Simulation summary

NH2/NH-terminated a-Si3N4 (4.3 NH2 nm⁻², 4.3 NH nm⁻²), reacted C2H4 (inserted into a surface Si-N bond), at a coverage of 0.86/nm² by r²SCAN on r²SCAN+rVV10 geometries (remark: one small patch, and a learned potential made the glass; the surface is metastable, as it has a lower form; other products may be lower) -> vacuum level (VL) shift due to the adsorbate, referenced to the adsorbate-free surface -0.05 eV